Calculated properties

Compound & Symmetry & Theory & Result \\
\hline
YZn10Al2 & Fmmm & DFT (r2SCAN) & ξ_clean (r²SCAN) 4150 nm; λ_L (clean limit, r2SCAN) 45 nm; λ⟨ω²⟩ (r2SCAN) 115 meV²; logarithmic average phonon frequency ω_log in r2SCAN 12.1 meV \\
Hf5O2N5 & #12 & DFT (r2SCAN) & ξ_clean (r²SCAN) 2362 nm; λ_L (clean limit) 77 nm; λ⟨ω²⟩ (r2SCAN) 783 meV²; logarithmic average phonon frequency ω_log in r2SCAN 29.4 meV \\
Bi2La & #58 & DFT (r2SCAN) & ξ_clean (r²SCAN) 1967 nm; λ_L (clean limit, r2SCAN) 50 nm; λ × mean-squared phonon energy 37 meV²; logarithmic average phonon frequency ω_log in r2SCAN 7.7 meV \\